Task: estimate the DFT (LDA) result for HfGe₂ (hafnium digermanide) [P6/mmm].
Answer: N(E) within ~0.2 eV of E_F 0.518 states/eV per atom and Fermi velocity averaged over the Fermi surface 6.991 10⁵ m/s

Task: estimate the DFT-r2SCAN result for PdPt5 [C2/m] (on the lattice of CoPt5).
Answer: N(E) within ~0.2 eV of E_F 1.611 states/eV per atom

Q: What does rev-vdW-DF2 give for S3 Se1 V1 W1 [R3m] (using the NbWS₃Se cell parameters)?
A: The N(E) within ~0.2 eV of E_F is 0.295 states/eV per atom, the spin polarisation of the electronic states near the Fermi level is -51.37 % and the maximum local spin moment is 0.750 μB.

Q: What does rev-vdW-DF2 give for Fe1 Ge1 Ir1 Mo1 [F4̄3m] (remark: not the ground state)?
A: The N(E) within ~0.2 eV of E_F is 1.148 states/eV per atom, the Fermi velocity averaged over the Fermi surface is 2.081 10⁵ m/s, the spin polarisation of the electronic states near the Fermi level is -16.93 % and the maximum local spin moment is 2.192 μB.

Q: What does DFT-r2SCAN give for Au1 Ca1 Ir1 [Imma]?
A: The N(E) within ~0.2 eV of E_F is 0.741 states/eV per atom.

Task: estimate the DFT-r2SCAN result for Al2 Co4 Mo1 Ta1 [P4/mmm] ((001) biaxial strain, ε_∥ = +1.5%, ε_⊥ = 0).
Answer: N(E) within ~0.2 eV of E_F 0.307 states/eV per atom, spin polarisation of the electronic states near the Fermi level 94.62 % and maximum local spin moment 1.266 μB

Q: What does DFT-HSE06 give for Nb7Ni [Im-3m]?
A: The N(E) within ~0.2 eV of E_F is 0.760 states/eV per atom, the G_VRH is 52.62 GPa, the E_Hill is 144.3 GPa, the stiffness matrix element C11 is 305.9 GPa, the stiffness matrix element C12 is 126.8 GPa and the stiffness matrix element C44 is 36.31 GPa.

Task: estimate the GFN1-xTB (tight binding) result for C1 Ge4 Si4 Sn1 [I4̄m2] (sheared by +4.5% between the [110] and [001] axes).
Answer: N(E) within ~0.2 eV of E_F 0.060 states/eV per atom, strain energy 5.225 meV atom⁻¹ and tangential stress 1.722 GPa